Simulation summary

At the PBE level, Sn₂GeSi₃N₈ [C2] (ε_biax = -0.8% in the (001) plane) (remark: doubtful) shows a harmonic mean of the directional hole effective masses of 1.469 m₀.
At the GLLB-SC level, PbSi5C6 [P3m1] shows a harmonic mean of the directional hole effective masses of 0.524 m₀.
According to PBE+D3(BJ), TiCl₄ [P2/c] (remark: doubtful) has a harmonic mean of the directional hole effective masses of 1.315 m₀.
According to PBE, Ag₂TaNbO₆ [R3] has a harmonic mean of the directional hole effective masses of 1.749 m₀.
According to PBEsol, Pb₃Sn₂Se₂Te₃ [I4mm] (-3% strain applied along the [110] axis) (remark: doubtful: the gap is so narrow that the bands may be inverted) has a harmonic mean of the directional hole effective masses of 0.218 m₀.
At the GLLB-SC level, TiSi₂O₆ [C222] (remark: doubtful) shows a harmonic mean of the directional hole effective masses of 2.745 m₀.
At the r2SCAN level, InGaAl₄As₆ [C222] (ε_biax = +2.4% in the (001) plane) shows a harmonic mean of the directional hole effective masses of 0.204 m₀, a strain energy of 9.012 meV per atom and an average in-plane stress (σxx + σyy)/2 (tensile > 0) of 2.494 GPa.
According to optB88-vdW, PbZnTe₂ [P3m1] has a harmonic mean of the directional hole effective masses of 0.358 m₀, a second-order elastic constant C11 of 48.49 GPa, a second-order elastic constant C12 of 19.13 GPa, a second-order elastic constant C13 of 17.10 GPa and a second-order elastic constant C33 of 35.59 GPa.